{"compound": "zirconium impurity at the (10-12)[1-210] symmetric tilt boundary in hexagonal close-packed ruthenium", "system": "most stable site, one solute atom per 0.69 nm²", "method": "DFT-r2SCAN", "d_min(Zr-Ru) at the Zr solute [Å]": 2.63, "Bader charge of solute Zr [e]": 1.62, "V_Vor(Zr solute) [Å3]": 15.8}